First-principles data

Within DFT-PBE, ordered Hf₀.₅Ti₀.₅Si₂ (space group F222) (uniaxial [001] strain of +1%) is found to have a lattice constant a of 4.929 Å, a lattice constant b of 8.467 Å, a lattice constant c of 8.839 Å, a density of 6.099 g/cm³, a mean distance to the nearest neighbour of 2.611 Å and a shortest distance from Si to its first shell of neighbours of 2.594 Å.
Within GW (G0W0 from PBE), C3 Si2 Ti1 (space group I4̄m2) ((001)-plane biaxial strain: +1%) is found to have a calculated smallest direct gap of 1.340 eV.
Within PBE+D3(BJ), SrIBr (strontium bromide iodide) (space group P4/nmm) (under 1 GPa) is found to have a volume of 36.1 Å³/atom.
Within DFT-PBEsol, Sr2ZrTiO6 (space group Amm2) is found to have a calculated smallest direct gap of 3.006 eV.